Simulation summary

According to r2SCAN+rVV10, an inhibitor layer of (tert-butyl)(dimethylamino)dimethylsilane (bound by SiMe2(tBu)(NMe2) → SiC8H20N* + ½ H2) on clean Ru(0001) (in-plane cell area 1.57 nm², areal density of 0.6 molecules/nm²) has a mean carbon-ruthenium bond length to the surface of 2.31 Å, a mean nitrogen-ruthenium bond length to the surface of 2.32 Å, a mean qB of the largest adsorbed fragment of each molecule of -0.27 e and a Δμ per cell vs. the uninhibited surface (positive for positive end outward) of 0.94 e Å. At the transition-state theory on HSE06-D3(BJ)//r2SCAN+rVV10 level, methoxo(methyl)bis(methylcyclopentadienyl)hafnium adsorbed on α-cristobalite SiO2(101) with 4.9 single silanols per nm² (1.63 nm² cell) (remark: not checked against measurements) shows a molecular desorption activation energy from the local Arrhenius slope at 250 °C of 1.12 eV, a log10(k_des/s⁻¹) for molecular desorption at 150 °C of 6.2, a log10(k_des/s⁻¹) for molecular desorption at 250 °C of 8.7, a log10(k_des/s⁻¹) for molecular desorption at 350 °C of 10.5 and a log10(k_des/s⁻¹) for molecular desorption at 450 °C of 11.7. According to transition-state theory on HSE06-D3(BJ)//r2SCAN+rVV10, tricarbonyl(trimethylenemethane)ruthenium adsorbed on amorphous HfO2 with 6.7 F per nm² (1.19 nm² cell) (remark: not checked against measurements; one patch of a glass that a learned potential made; the slab has a lower form) has a molecular desorption activation energy from the local Arrhenius slope at 250 °C of 1.03 eV, a log10(k_des/s⁻¹) for molecular desorption at 150 °C of 5.4, a log10(k_des/s⁻¹) for molecular desorption at 250 °C of 7.8, a log10(k_des/s⁻¹) for molecular desorption at 350 °C of 9.3 and a log10(k_des/s⁻¹) for molecular desorption at 450 °C of 10.5. At the RPBE//r2SCAN+rVV10 level, the reaction Co(CO)2* + H2 → CoH(CO)2* + H* (with that H on an atom that held the fragment) on TiN(111), with a full layer of O in the places of the next N, and H on one O in three, carrying the product of O-H* + CoCp(CO)2 → O-Co(CO)2* + CpH (supercell area of 0.93 nm²) (remark: not checked against measurements; includes a rearrangement of the surface; the precursor's own reaction is doubtful) shows a reaction barrier from the adsorbed state of 0.52 eV. At the optB88-vdW//r2SCAN+rVV10 level, tetrakis(dimethylamido)hafnium adsorbed on a full inhibitor layer of CF3C2H4SH (bound by CF3C2H4SH → C3H4SF3* + ½ H2; 6.1 per nm²) on bare W(110) (1.48 nm² cell) (remark: not checked against measurements) shows a molecular adsorption energy (negative if bound) of -0.83 eV. At the transition-state theory on rev-vdW-DF2//r2SCAN+rVV10 level, the reaction [C7H8N]* + HfCl4 → Cl* + [C7H8N]HfCl3 at a full inhibitor layer of p-toluidine (bound by toluidine → C7H8N* + ½ H2; 4.0 per nm²), less one molecule per cell, on bare Cu(111) (1.48 nm² cell, gas at 10 Pa) (remark: not checked against measurements; from a constrained structure, not a true saddle; the products lie above the transition state; the top may be a constrained point on the way into the layer; with estimated vibrations) shows a log10(net TOF / s⁻¹) at 150 °C, without competing reactions of -3.4, a log10(net TOF / s⁻¹) at 250 °C, without competing reactions of -2.7 and a log10(net TOF / s⁻¹) at 350 °C, without competing reactions of -2.2.